DFT results

DFT-r2SCAN run on Ti2NbCu12 (I4/m, No. 87), at a pressure of 5 GPa finished: unit-cell parameter a = 5.669 Å, unit-cell edge length c = 11.34 Å, ρ = 8.670 g cm⁻³, ⟨dNN⟩ = 2.496 Å, smallest first-neighbour distance of copper = 2.476 Å, maximum first-shell bond length around copper = 2.676 Å